First-principles data

With r2SCAN+U, we obtain for MnP2O5F2 (space group C2) a ΔEf of -2.53 eV atom⁻¹.